Ge5Si [P21], (001) surface, 11.8 Å film, hydrogen-capped | PBEsol (remark: doubtful: the cells may differ in a second way, such as a distortion that only some of them made, so their differences needn't come from the stated change) | surface energy relative to the bulk and H2 molecules 0.401 J/m²
ordered Ge₀.₄Si₀.₆ [C2/c], (100) face, 8.7 Å thick hydrogen-passivated film | LAK (remark: doubtful: it includes the strain energy of another functional's geometry) | surface energy relative to the bulk and H2 molecules 0.243 J/m²
ordered Sn₀.₅Ge₀.₅ [P6₃mc], (101̄0) face, 3.7 Å thick hydrogen-passivated film | r2SCAN | surface energy relative to the bulk and H2 molecules 0.345 J/m²
GeSi₅ [P2₁/m], (010) face, 7.7 Å thick hydrogen-passivated film | BEEF-vdW (remark: doubtful: it includes the strain energy of another functional's geometry) | surface energy relative to the bulk and H2 molecules 0.268 J/m²
Si [C2/m], (100) face, 12.0 Å thick hydrogen-passivated film | r²SCAN+rVV10 | surface energy relative to the bulk and H2 molecules 0.155 J/m²
ordered Sn₀.₅Ge₀.₂₅Si₀.₂₅ [Pm], (010) face, 14.8 Å thick hydrogen-passivated film | HSE06 (remark: doubtful: it includes the strain energy of another functional's geometry) | surface energy relative to the bulk and H2 molecules 0.214 J/m²
Sn₂Si₅ [C2/m], (001) face, 9.2 Å thick hydrogen-passivated film | r²SCAN+rVV10 | surface energy relative to the bulk and H2 molecules 0.494 J/m²
GeSi3 [Pmmn], (001) surface, 10.9 Å film, hydrogen-capped | r2SCAN (remark: doubtful: the cell's symmetry or starting geometry may have kept it from a lower structure) | surface energy relative to the bulk and H2 molecules 0.612 J/m²
SnSi₂Ge₃ [Cmc2₁], (110) face, 7.9 Å thick hydrogen-passivated film | WC (remark: doubtful: it includes the strain energy of another functional's geometry) | surface energy relative to the bulk and H2 molecules 0.276 J/m²
SnGe₂ [Imma], (100) face, 8.4 Å thick hydrogen-passivated film | r2SCAN | surface energy relative to the bulk and H2 molecules 0.305 J/m²
ordered Si₀.₅Sn₀.₅ [I2₁3], (001) face, 10.7 Å thick hydrogen-passivated film | r²SCAN+SOC (remark: doubtful: it includes the strain energy of another functional's geometry) | surface energy relative to the bulk and H2 molecules 0.004 J/m²
ordered Sn₀.₂Ge₀.₈ [I4₁/a], (110) face, 9.8 Å thick hydrogen-passivated film | SevenNet-l3i5 (machine-learned potential) | surface energy relative to the bulk and H2 molecules 0.675 J/m²
ordered Sn₀.₂₅Ge₀.₇₅ [Pmm2], (110) face, 10.6 Å thick hydrogen-passivated film | PET-OMat-S (machine-learned potential) | surface energy relative to the bulk and H2 molecules 0.384 J/m²
SnGe₄Si [I4̄m2], (100) face, 4.1 Å thick hydrogen-passivated film | PBEsol | surface energy relative to the bulk and H2 molecules 0.326 J/m²
SnGe2Si2 [C2/m], (001) surface, 11.0 Å film, hydrogen-capped | LDA (remark: doubtful: it includes the strain energy of another functional's geometry) | surface energy relative to the bulk and H2 molecules 0.382 J/m²
SnGe5 [P21/m], (010) surface, 8.2 Å film, hydrogen-capped | LDA (remark: doubtful: it includes the strain energy of another functional's geometry) | surface energy relative to the bulk and H2 molecules 0.305 J/m²